Calculated properties

crystal	space group	system	theory	remark	result
cubic LiAl₃	Pm3̄m	Al_Li–V_Li defect complex	DFT (PBEsol)	not checked against measurements	binding energy (Li vacancy and Al on Li's site, isolated defects minus complex) 0.01 eV
hexagonal IrAl₃	P6₃/mmc	V_Al-V_Ir divacancy	r2SCAN meta-GGA	not checked against measurements; the crystal distorts easily, so it may depend on the cell; may not be converged with the cell's size	binding energy (Al vacancy and Ir vacancy, isolated defects minus complex) 0.33 eV
substitutional Zr on the W site with an adjacent H adatom in freestanding single-layer 2H-WSe₂	-	-	r2SCAN+rVV10	the same atoms are lower as another defect; not checked against measurements	binding energy (neutral defects, isolated defects minus complex) 1.50 eV
cubic NiSi₂	Fm3̄m	Ni_Si–V_Si defect complex	DFT (PBEsol)	not checked against measurements; which defect holds an off-stoichiometry is unsure	binding energy (Si vacancy and Ni on Si's site, isolated defects minus complex) -0.12 eV
Sb on B's site beside a vacancy of N in free-standing monolayer h-BN	-	-	rev-vdW-DF2	depends on the cell's size; not checked against measurements	binding energy (neutral defects, isolated defects minus complex) 3.46 eV
neighbouring pair of S vacancies in one S sublayer of free-standing monolayer 1T-PtS₂	-	-	r2SCAN+rVV10	not checked against measurements	binding energy (neutral defects, isolated defects minus complex) -0.03 eV
V_Se + V_Se (adjacent, same plane) in freestanding 1L InSe	-	-	HSE06 hybrid DFT	not checked against measurements	binding energy (neutral defects, isolated defects minus complex) 0.08 eV
cubic AlSc	Pm3̄m	Sc_Al–V_Al defect complex	DFT (PBEsol)	not checked against measurements	binding energy (Al vacancy and Sc on Al's site, isolated defects minus complex) -0.02 eV
orthorhombic AlCu₃	Pmmn	V(Al), axes labelled so that a is shorter than b	DFT (PBEsol)	not checked against measurements; its lowest form is Cu vacancy plus Cu on Al's site	binding energy (Cu vacancy and Cu on Al's site, isolated defects minus complex) 0.01 eV
tetragonal Al₃Ru₂	I4/mmm	V_Ru-V_Al divacancy	DFT (PBEsol)	not checked against measurements; uses lower magnetic states in which it wasn't relaxed	binding energy (Al vacancy and Ru vacancy, isolated defects minus complex) 0.68 eV
cubic LuAl₃	Pm3̄m	Al_Lu–V_Lu defect complex	r2SCAN meta-GGA	not checked against measurements	binding energy (Lu vacancy and Al on Lu's site, isolated defects minus complex) 0.03 eV
Ti substituting for W adjacent to V_S in free-standing monolayer 2H-WS₂	-	-	HSE06 hybrid DFT	not checked against measurements	binding energy (neutral defects, isolated defects minus complex) 0.26 eV